Q: What does ωB97M-V/SMD//B3LYP-D4 give for the aqueous oxidation of the Zn-S bond of Zn(OH)(H2O)2-SH (a cluster model of ZnS) by Br2 (3 further explicit waters, etchant at 1 mol/L, multistep oxidation) (remark: this method missed its lab check; the vibrations don't confirm a saddle; includes the metal's uptake of water; the metal may hold too few waters)?
A: The Gibbs energy of the third transition state relative to the separated reactants (Zn-Br forms, 25 °C) is -134.6 kJ/mol.

Q: What does LC-ωPBE-D3(BJ)/SMD//B3LYP-D4 give for the wet-etch step in which aqueous HF2⁻ breaks the Nb-O bond of the Nb2O5 cluster model NbO(OH)2-ONbO(OH)2 (3 further explicit waters, etchant at 1 mol/L, a path on which the metal first binds the new group) (remark: this method missed its lab check; no saddle was found, so a constrained structure stands in for it; includes the metal's uptake of water; the metal may hold too few waters; forms with a further bridge, which can be much lower, were left out)?
A: The Gibbs energy of the third transition state relative to the separated reactants (Nb-O breaks, 25 °C) is -48.1 kJ/mol.

Task: estimate the DLPNO-CCSD(T)/CBS//B3LYP-D4 plus ωB97M-V/SMD solvation result for Si-H scission in Si(CH$_{3}$)$_{3}$-H, a cluster model of hydrogen-rich SiC or SiCO, by OH⁻ in water (explicit solvation by 3 further H2O, 1 mol dm⁻³ etchant, by an associative mechanism) (remark: this method missed its lab check; in ωB97M-V/SMD it lies below a neighboring minimum, so is no barrier from that side).
Answer: Gibbs energy of the third transition state relative to the separated reactants (H transfer, 25 °C) 37.6 kJ/mol